According to detailed balance with unit sticking on optB88-vdW//rev-vdW-DF2, Al(N(CH3)2)I2 adsorbed on Al-terminated Al3Ti(110) (remark: the same calculation in rev-vdW-DF2 missed its lab check on binding energies) has a common logarithm of the desorption rate coefficient k$_{des}$ in s⁻¹ at 200 °C of -9.3, a common logarithm of the desorption rate coefficient k$_{des}$ in s⁻¹ at 300 °C of -4.4 and a common logarithm of the desorption rate coefficient k$_{des}$ in s⁻¹ at 400 °C of -1.1.

At the r2SCAN + SOC level, CaPtSn [Pnma] (r2SCAN structure, axes b < a < c) shows a ballistic conductance per unit area across the (111) plane of 0.384 ×10¹⁵ S/m².

At the r2SCAN + Boltzmann transport with a constant mean free path level, LiSnS$_2$ [R-3m, rhombohedral] (r2SCAN structure) (remark: this method missed its lab check; the lattice has imaginary phonons at 295 K in one or more functionals; the mean Hall coefficient's sign depends on the scattering that is assumed) shows an ordinary low-field Hall coefficient R$_H$ for B ∥ a at 295 K (negative for electrons) of 1.59 ×10⁻¹⁰ m³/C, a weak-field ordinary Hall constant at 295 K for a c-axis field (positive if hole-like) of -3.11 ×10⁻¹⁰ m³/C and a direction-averaged ordinary low-field Hall coefficient R$_H$ at 295 K (negative for electrons) of 0.022 ×10⁻¹⁰ m³/C.

According to r2SCAN+rVV10, the reaction SiH2* → SiH* + H* (decomposition of an adsorbed fragment; the group's H moves to a surface Si atom that is two bonds from its site) bridging the two atoms of one dimer (Si and Si) on otherwise clean Si(001)-2×1, strained by +1.5% in its plane (2.44 nm² cell) (remark: not checked against measurements; the path was followed in a higher electronic state) has a reaction energy, E(products) − E(reactants) of 0.05 eV.